DFT results

1. low-density a-InGaZnO₄ (ρ = 5.24 g/cm³), In atom (neighbours O at 2.10, 2.15, 2.20 and 2.32 Å; nearest metal Zn at 3.15 Å; 2.25 Å from the defect) with the most spin in its sphere at an O vacancy holding one H (charge 0; as H on metal; the missing O was bonded to 1 In, 1 Ga and 1 Zn; nearest metals Zn at 2.1 Å, Ga at 2.2 Å, In at 2.3 Å, Zn at 2.8 Å and In at 3.0 Å): r2SCAN (remark: not checked against measurements; a learned potential made the glass; this method's Ga and In couplings were 30 to 70% too small in two measured radicals; the isotropic part lacks core polarization; this form is never the stable one in HSE06) A_iso(¹¹⁵In) 6652 MHz, smallest-magnitude eigenvalue of the In-115 hyperfine matrix 6569 MHz, ¹¹⁵In HFCC (intermediate-magnitude principal component) 6576 MHz, ¹¹⁵In HFCC (largest-magnitude principal component) 6813 MHz